DFT results

formula & symmetry & system & theory & optical reflectance for 633 nm light [%] & negative of the ratio of the real to the imaginary part of the permittivity at 633 nm & L* & CIE a* & CIE b* & C*ab \\
\hline
La4Re6O19 & I23 & wavelength: 633, thickness: 10 & r2SCAN & 19 & 0.00 & 43 & 17 & -9 & 19 \\